Computed values

| compound | space group | case | method | remark | result |
|---|---|---|---|---|---|
| PdCoGe | P-62m | neutral Ge vacancy (next to 3 Co, 2 Ge and 6 Pd), 27-atom cell | HISS | not the ground state | DOS within ~0.4 eV of EF 0.222 states/eV per atom; spin polarisation near the Fermi level -17.02 %; largest atomic spin magnetic moment 1.997 μ_B |
| HfNi2Si2 | I4/mmm | Cd_Ni defect, substitution level 1/10 | HISS | - | DOS within ~0.4 eV of EF 0.279 states/eV per atom |